DFT results

RPBE ΔSCF on r²SCAN+rVV10 geometries gives a surface Ti atom (bonded to 8 Si, and to Si and Br of the adsorbate; level with the adsorbate-free surface's top heavy atom; one of 2 alike) beside reacted SiBr4 (split into Br2Si (on Si and Ti) and 2 × Br (on Ti)) on clean C54-TiSi2(001) (surface coverage 0.64 nm⁻²) (remark: its lab check passed, but had no case like this; the thin slab distorts; the surface is metastable, as it has a lower form; other products may be lower) a core-level Ti 2p3/2 binding-energy shift (relative to the substrate's own line) of 0.40 eV.
PBEsol ΔSCF on r²SCAN+rVV10 geometries gives a surface Ti atom (bonded to 5 O, and to S of the adsorbate; 1.6 Å below the adsorbate-free surface's top heavy atom) beside intact adsorbed HexSH on hydroxylated anatase TiO2(001) at a terminal OH coverage of 4.7 nm⁻² (surface coverage 0.78 nm⁻²) (remark: its lab check passed, but had no case like this; the real surface's full reconstruction is left out; less sure for a transition metal in a compound) a core-level Ti 2p3/2 binding-energy shift (relative to the substrate's own line) of -0.14 eV.